GaAlO3 in R3c, (11-20) surface, 9.8 Å film | PBEsol+D3(BJ) (remark: doubtful: it includes the strain energy of another functional's geometry) | surface energy: 2.3 J/m^2